Within r2SCAN + spin-orbit coupling, C9H14N4O (P-1) is found to have a r²SCAN energy gap with spin-orbit interaction of 3.96 eV.
C6H2N10O10 (P21/c) was studied in r2SCAN + spin-orbit coupling, where its r²SCAN energy gap with spin-orbit interaction equals 2.44 eV.
Within r2SCAN + spin-orbit coupling, Na2SO4·8H2O (P-1) is found to have a r²SCAN energy gap with spin-orbit interaction of 5.99 eV.
Within r2SCAN + spin-orbit coupling, Mg2WMoN4 (P-6m2) is found to have a r²SCAN energy gap with spin-orbit interaction of 0.68 eV.
Within r2SCAN + spin-orbit coupling, K2PaF7 (C2/c) is found to have a r²SCAN energy gap with spin-orbit interaction of 4.31 eV.
K4As2Se5 (P21/c) was studied in r2SCAN + spin-orbit coupling, where its r²SCAN energy gap with spin-orbit interaction equals 1.55 eV.
Rb3TcN3 (P21/c) was studied in r2SCAN + spin-orbit coupling, where its r²SCAN energy gap with spin-orbit interaction equals 1.45 eV.
YTiNbO6 (P-31c) was studied in r2SCAN + spin-orbit coupling, where its r²SCAN energy gap with spin-orbit interaction equals 3.77 eV.
Within r2SCAN + spin-orbit coupling, NaZnPOS3 (P1) is found to have a r²SCAN energy gap with spin-orbit interaction of 3.61 eV.
Within r2SCAN + spin-orbit coupling, Ga10Si2O19 (Cmc21) is found to have a r²SCAN energy gap with spin-orbit interaction of 2.94 eV.
Within r2SCAN + spin-orbit coupling, Ag2HfAs2O6 (C2/m) is found to have a r²SCAN energy gap with spin-orbit interaction of 2.27 eV.
Within r2SCAN + spin-orbit coupling, Ag4Bi2O5 (Pnna) is found to have a r²SCAN energy gap with spin-orbit interaction of 1.94 eV.
C14H15ClN2 (P21) was studied in r2SCAN + spin-orbit coupling, where its r²SCAN energy gap with spin-orbit interaction equals 3.52 eV.
KAlGeO4 (P63) was studied in r2SCAN + spin-orbit coupling, where its r²SCAN energy gap with spin-orbit interaction equals 4.55 eV.
K2CaI2Cl2 (I4/mmm) was studied in r2SCAN + spin-orbit coupling, where its r²SCAN energy gap with spin-orbit interaction equals 4.45 eV.
CsRb2SrCl5 (Immm) was studied in r2SCAN + spin-orbit coupling, where its r²SCAN energy gap with spin-orbit interaction equals 5.22 eV.
monticellite (CaMgSiO4) was studied in r2SCAN + spin-orbit coupling, where its r²SCAN energy gap with spin-orbit interaction equals 5.46 eV.
Within r2SCAN + spin-orbit coupling, SnS2O6F2 (P21/c) is found to have a r²SCAN energy gap with spin-orbit interaction of 4.76 eV.
C11H8AgN5O3 (P-1) was studied in r2SCAN + spin-orbit coupling, where its r²SCAN energy gap with spin-orbit interaction equals 2.20 eV.
Within r2SCAN + spin-orbit coupling, C11H16N2O4S (P21) is found to have a r²SCAN energy gap with spin-orbit interaction of 2.76 eV.
ScRhO3 (P21/c) was studied in r2SCAN + spin-orbit coupling, where its r²SCAN energy gap with spin-orbit interaction equals 1.52 eV.
ordered Cs0.8Rb0.2H (R-3m) was studied in r2SCAN + spin-orbit coupling, where its r²SCAN energy gap with spin-orbit interaction equals 2.69 eV.
C12H30IN6NaO6 (R-3) was studied in r2SCAN + spin-orbit coupling, where its r²SCAN energy gap with spin-orbit interaction equals 4.02 eV.
Within r2SCAN + spin-orbit coupling, ordered TlBr0.4Cl0.6 (C2/m) is found to have a r²SCAN energy gap with spin-orbit interaction of 2.28 eV.
Within r2SCAN + spin-orbit coupling, SiOF2 (Pnna) is found to have a r²SCAN energy gap with spin-orbit interaction of 7.27 eV.
C14H10F3NO (P-1) was studied in r2SCAN + spin-orbit coupling, where its r²SCAN energy gap with spin-orbit interaction equals 3.12 eV.
Sc2Se3 (P-31c) was studied in r2SCAN + spin-orbit coupling, where its r²SCAN energy gap with spin-orbit interaction equals 1.13 eV. When Sc2Se3 (Fddd) is measured, the band gap is 2.13 eV.
Ba3SnGe2O8 (P-3m1) was studied in r2SCAN + spin-orbit coupling, where its r²SCAN energy gap with spin-orbit interaction equals 2.75 eV.
PN4H8Cl (Pbcn) was studied in r2SCAN + spin-orbit coupling, where its r²SCAN energy gap with spin-orbit interaction equals 5.52 eV.
Within r2SCAN + spin-orbit coupling, K2W3O9(TeO3) (P21/c) is found to have a r²SCAN energy gap with spin-orbit interaction of 2.78 eV.
ZrIrCuSn (F-43m) was studied in r2SCAN + spin-orbit coupling, where its r²SCAN energy gap with spin-orbit interaction equals 0.37 eV.
Within r2SCAN + spin-orbit coupling, LaVN3 (P1) is found to have a r²SCAN energy gap with spin-orbit interaction of 1.46 eV.